DFT results

According to r²SCAN, Al1 Fe1 N2 (space group Pna21, No. 33) has a MFP below which phonons contribute 50% of κ_lat at 300 K (r²SCAN, BTE) of 406.7 nm and a four-phonon contribution to the total scattering rate of heat-carrying phonons at 300 K (BTE, r2SCAN) of 3.1 %.